Computed values

| Crystal | Space group | System | Method | Workfunction [eV] |
|---|---|---|---|---|
| TiGe2 | P6222 | (0001) surface | r²SCAN | 4.1 |